Computed values

C7H15F6N2O2P (P21) by r²SCAN+rVV10 => mean Bader basin volume (C) 7.3 Å³, mean Bader basin volume (H) 5.1 Å³, mean Bader basin volume (P) 2.1 Å³, mean Bader basin volume (O) 15.6 Å³, mean Bader basin volume (N) 12.5 Å³, mean Bader basin volume (F) 14.3 Å³
Cs3RuO3 (Cmcm) by r²SCAN+rVV10 => mean Bader basin volume (Cs) 34.2 Å³, mean Bader basin volume (Ru) 22.3 Å³, mean Bader basin volume (O) 16.9 Å³
Ca6Rh2Pt (Immm) by DFT-r2SCAN => mean Bader basin volume (Ca) 17.3 Å³, mean Bader basin volume (Rh) 41.2 Å³, mean Bader basin volume (Pt) 49.4 Å³
C14H10Cl2O2 (P-1) by r²SCAN+rVV10 => mean Bader basin volume (C) 9.8 Å³, mean Bader basin volume (H) 5.4 Å³, mean Bader basin volume (O) 14.9 Å³, mean Bader basin volume (Cl) 30.4 Å³
Pd2Pt9Zn (P4/mmm) by DFT-r2SCAN => mean Bader basin volume (Pd) 13.5 Å³, mean Bader basin volume (Pt) 16.0 Å³, mean Bader basin volume (Zn) 9.6 Å³
Sc2Ir3Si (R-3m) by DFT-r2SCAN => mean Bader basin volume (Sc) 10.4 Å³, mean Bader basin volume (Ir) 21.4 Å³, mean Bader basin volume (Si) 10.5 Å³
CuInSb2Se5 (Cmc21) by r²SCAN+rVV10 => mean Bader basin volume (Cu) 14.2 Å³, mean Bader basin volume (In) 18.0 Å³, mean Bader basin volume (Sb) 24.3 Å³, mean Bader basin volume (Se) 28.6 Å³
Sc2InAlC (P4/mmm) by DFT-r2SCAN => mean Bader basin volume (Sc) 11.3 Å³, mean Bader basin volume (In) 33.0 Å³, mean Bader basin volume (Al) 10.5 Å³, mean Bader basin volume (C) 19.0 Å³
CsNaBa2I6 (R3) by r²SCAN+rVV10 => mean Bader basin volume (Cs) 41.0 Å³, mean Bader basin volume (Na) 11.0 Å³, mean Bader basin volume (Ba) 30.0 Å³, mean Bader basin volume (I) 61.1 Å³
SrNi3Rh4O12 (Im-3) by r²SCAN+U => mean Bader basin volume (Sr) 14.1 Å³, mean Bader basin volume (Ni) 9.2 Å³, mean Bader basin volume (Rh) 10.8 Å³, mean Bader basin volume (O) 10.3 Å³
Zr2MnFe (P4/mmm) by DFT-r2SCAN => mean Bader basin volume (Zr) 16.0 Å³, mean Bader basin volume (Mn) 20.1 Å³, mean Bader basin volume (Fe) 18.9 Å³
Sc8P3OS4 (R-3m) by DFT-r2SCAN => mean Bader basin volume (Sc) 10.6 Å³, mean Bader basin volume (P) 25.7 Å³, mean Bader basin volume (O) 15.9 Å³, mean Bader basin volume (S) 24.9 Å³